Computed values

When interstitial H near the interface of nitrided SiO2 on 4H-SiC(11-20) (1.5 Å into the amorphous SiO2 from interface 2, bonded to 1 N at charge +1, bonded to 1 Si at charge -1) is calculated with TASK (remark: one site in one model; a metastable level in HSE06; the defect moves or rebonds away from this site; the same calculation in HSE06 missed its lab check), the transition level above valence band of 4H-SiC (0/-1) is 1.23 eV.